Computed values

Formula  Symmetry  System  Theory  Remark  Substitutional energy [eV]
AlGaIn₃Sb₅  No. 160  Pb-on-In substitution (site 2 of 3), 1 in 12  GGA-PBEsol  -  0.87
4H-CSi  -  B-on-Si substitution (site 2 of 2), 1 in 16  r²SCAN+D3(BJ)  doubtful: it includes the strain energy of another functional's geometry  2.68
NiTe₂  No. 12  Co-on-Ni substitution, under -0.75% of biaxial strain in the (10-10) plane, 1 in 8  rev-vdW-DF2  -  0.00
ClLi₃O  No. 221  N-on-O substitution, 1 in 8  GGA-PBEsol  -  6.05
Al₂Si₂Sr  No. 164  K-on-Sr substitution, 1 in 6  GGA-PBE  -  1.62
CuNaO₂  No. 12  Zn-on-Cu substitution, 1 in 6  PET-MAD-S 1.6+D3(BJ) (machine-learned potential)  -  -0.50
LaPd₂Sb₂  No. 129  Sr-on-La substitution, 1 in 6  DFT-LDA  -  0.51
GaIn₂P₃  No. 156  Cd-on-In substitution (site 2 of 2), 1 in 8  r²SCAN  -  1.14
Ni₁₆Si₇V₆ G-phase  -  Zn-on-Si substitution (site 2 of 2), 1 in 7  MACE-MPA-0 (machine-learned potential)  -  2.34
GaAl3P3As  Pmm2  Cd substituting for Ga, 1 in 4  PBEsol+D3(BJ)  doubtful: it includes the strain energy of another functional's geometry  1.71
Sr3P4  Cc  Se substituting for P (8-fold site), 1 in 16  GGA-PBE  doubtful: it includes the strain energy of another functional's geometry  0.18
ScSnSe2I  I-4m2  Al substituting for Sn, 1 in 5  GGA-PBEsol  doubtful: it includes the strain energy of another functional's geometry  -0.09
ordered Ta₀.₇₅Nb₀.₂₅S₂  No. 25  Se-on-S substitution (site 1 of 4), 1 in 16  PBE+D3(BJ)  -  0.51
NbS₄W  No. 187  Cl-on-S substitution (next to 3 W), 1 in 16  PBE+D3(BJ)  -  0.82
S₂Te₂VW  No. 187  Br-on-Te substitution, 1 in 8  DFT-LDA  doubtful: it includes the strain energy of another functional's geometry  -1.91
GeN₄Si₂  No. 11  C-on-N substitution (site 2 of 4), 1 in 16  MACE-MPA-0+D3(BJ) (machine-learned potential)  -  2.68
W2Mo2S5Se3  P3m1  Cl substituting for S (site 4 of 5), 1 in 15  r²SCAN+D3(BJ)  -  1.58
CaF2-type CoSi₂  -  Zn-on-Co substitution, 1 in 8  MACE-MPA-0 (machine-learned potential)  -  3.22
AlBN₂  No. 115  Si-on-Al substitution, under -1% of biaxial strain in the (001) plane (on the ordered crystal's own axes), 1 in 8  GGA-PBE  doubtful: it includes the strain energy of another functional's geometry  2.03
Mo₂S₈TaW  No. 25  I-on-S substitution (next to 1 Mo and 2 W), 1 in 16  r²SCAN+rVV10  -  1.56
AlGa₂O₆Sc  No. 146  Mg-on-Ga substitution (site 2 of 2), 1 in 8  optB88-vdW  doubtful: it includes the strain energy of another functional's geometry  -0.15
AlIn₅N₆  No. 156  Pb-on-In substitution (site 1 of 5), 1 in 15  DFT-LDA  doubtful: it includes the strain energy of another functional's geometry  2.01
O₂Zr  No. 29  S-on-O substitution (3-fold site), 1 in 16  GGA-PBEsol  -  4.63
zinc-blende GaAs  F-43m  Si substituting for Ga, 1 in 16  PET-OMat-S+D3(BJ) (machine-learned potential)  -  0.87
AlMo₆Pt  No. 200  Si-on-Al substitution, 1 in 4  GGA-PBE  -  -0.35
Al₂S₆Zn₃  No. 146  Cl-on-S substitution (site 3 of 4), 1 in 18  GGA-PBEsol  -  1.46
ordered Sn₀.₂₅Si₀.₇₅C  No. 156  Sb-on-Si substitution (site 2 of 3), 1 in 12  SCAN  doubtful: it includes the strain energy of another functional's geometry  4.43
TiSi  Cmmm  Mo substituting for Ti, 1 in 16  PET-MAD-S 1.6 (machine-learned potential)  -  0.99
vacancy-ordered double perovskite Cs2SnCl6  Fm-3m  Al substituting for Sn, 1 in 4  GGA-PBE  -  -0.17
MnO₃Sn  No. 161  Bi-on-Sn substitution, 1 in 8  r²SCAN  doubtful: it includes the strain energy of another functional's geometry  2.32
HfS₃SeZr  No. 156  Bi-on-Se substitution, 1 in 4  GGA-PBEsol  doubtful: it includes the strain energy of another functional's geometry  2.17
C₂NbSi  No. 186  Ga-on-Si substitution, 1 in 8  MACE-MPA-0 (machine-learned potential)  -  1.14